At the PET-MAD-S 1.6 (machine-learned potential) level, Nb2CuAl (Pmmm) shows an average volume per atom of 15.6 A^3/atom. According to PBE+U, V2MoO6 (P21/c) has an average volume per atom of 10.9 A^3/atom.